First-principles data

| Crystal | Space group | System | Method | Magnetic moment [μB/atom] | lab value |
|---|---|---|---|---|---|
| 1T-vanadium ditelluride | - | +6.75% shear deformation between [1$\bar{1}$00] and [11$\bar{2}$0] | r2SCAN+D3(BJ)+SOC | 0.4 | - |
| L12-ordered Fe$_{3}$Pt | - | under biaxial strain of +2.4% in the (110) plane | DFT (LDA) | 2.1 | unstrained Fe3Pt (Cu3Au (L1_2) type, ordered, Pm-3m): saturation moment per atom 2.2 μB (extrapolated to 0 K, magnetization) |
| tetragonal FePtNi | I4mm | (110) plane strained biaxially by +2.4%, remaining dimensions unchanged | SCAN | 1.4 | - |
| TaRe2S5Se | P3m1 | - | r2SCAN+SOC | 0.1 | - |